Computed values

Q: What does HSE give for fluorite neptunium dioxide (110) (9.4 Å film) (remark: doubtful: it includes the strain energy of another functional's geometry)?
A: The surface energy per unit area is 1.24 J/m².

Task: estimate the r²SCAN result for Ta4TiC5 (010) in Immm, #71 (4.4 Å film) (remark: doubtful).
Answer: density of states N(E) averaged over approximately EF ± 0.2 eV 0.435 states/eV per atom